Simulation summary

RPBE-D3//r2SCAN+rVV10 gives the PH3 + clean bixbyite In2O3(111) system (associative (non-dissociative) adsorption at 0.56 nm⁻²) (remark: not checked against measurements; electrons probably enter the slab's conduction band, so it's sensitive to the cell and method; a lower structure may have been missed; a bond of the surface opens) an adsorption energy (negative if bound) of -0.92 eV.